Simulation summary

Compound; Symmetry; Case; Theory; Remark; Result
RbYO2; P63/mmc; -; DFT (PBEsol); without LO-TO splitting; highest phonon wavenumber at q = 0 (without LO–TO splitting) 502 1/cm
Ti6BSi2; P-62m; -; DFT (LDA); doubtful: it includes the strain energy of another functional's geometry; formation energy -0.70 eV/atom
LaYGaZn; F-43m; -; PBEsol+SOC; -; "density of states within about 0.2 eV of the Fermi energy 0.904 states/eV per atom; Fermi-surface average of vF 2.601 10⁵ m/s"
3R-LaCuO2; -; -; DFT (PBEsol); -; "frequency of the lowest Γ-point optical mode (negative values denote imaginary frequencies) 112.8 1/cm; κl,avg (300 K) 13.94 W/m·K; lattice contribution to the thermal conductivity normal to the c axis at room temperature 12.32 W/m·K; c-axis lattice thermal conductivity at room temperature 17.18 W/m·K; orientation-averaged phonon thermal conductivity at room temperature for isotopically pure material 14.00 W/m·K"
C15 TaV2; -; (111) in-plane biaxial strain of -1.6%; DFT (PBEsol); -; "density of states within about 0.2 eV of the Fermi energy 1.352 states/eV per atom; energy relative to the unstrained structure 3.779 meV/atom; avg. in-plane stress (+ = tension) -3.504 GPa"
Co4Cu5; I4/mmm; cell parameters taken from Co4Pt5; DFT (LDA); -; "density of states within about 0.2 eV of the Fermi energy 1.081 states/eV per atom; spin polarisation in the vicinity of the Fermi level -69.39 %; highest spin magnetic moment among all atomic sites 1.691 μB"
KNa2SbO4; I-42m; cell parameters taken from RbNa2SbO4; TASK; -; calculated VBM–CBM gap 4.62 eV
Cs3PS3; R3m; uniaxial strain ∥ [1-100]: -1.5%; DFT (PBEsol); -; "frequency of the lowest Γ-point optical mode (negative values denote imaginary frequencies) 43.25 1/cm; relative permittivity εr (electronic contribution, averaged over directions) 4.221; direction-averaged n(0) 2.055"
In2AlAsSb2; P3m1; (0001) in-plane biaxial strain of +2%; N12; without LO-TO splitting; highest phonon wavenumber at q = 0 (without LO–TO splitting) 351 1/cm
CsGaTe2; C2/c; -; DD-RSH-CAM; -; calculated VBM–CBM gap 2.65 eV
GaSBr; Pmn21; -; HSE06+D3; -; average volume per atom 26.7 Å3/atom
HfZrS2Se2; Cm; +2% uniaxial strain along [010]; MN12-SX; -; calculated VBM–CBM gap 1.55 eV
Cu2InGaSe2O2; Fmm2; -; AM05; -; density of states within about 0.2 eV of the Fermi energy 0.266 states/eV per atom
AcLaTl2Se2S2; P2/m; -; MACE-MPA-0 (machine-learned potential); -; bulk elastic modulus 35 GPa
GdCuO2; P63/mmc; (0001) in-plane biaxial strain of -3%; rigid-ion Morse (force field); doubtful: it relaxed to a cell whose proportions differ from the given one's by over 8%; average volume per atom 15.1 Å3/atom
Nb3Cu; Pm-3n; -; DFT (r2SCAN); without LO-TO splitting; highest phonon wavenumber at q = 0 (without LO–TO splitting) 247 1/cm